Calculated properties

| Crystal | System | Method | Remark | Binding energy to the surface (negative if bound) [eV] |
|---|---|---|---|---|
| CO on a-SiO2 with 2.1 Me3SiO and 2.1 OH per nm² | 0.69 intact molecules per nm² | RPBE-D3//r2SCAN+rVV10 | not checked against measurements; one small patch, and a learned potential made the glass; the surface is metastable, as it has a lower form; at best metastable, as a reacted form is lower in r2SCAN+rVV10 | -0.17 |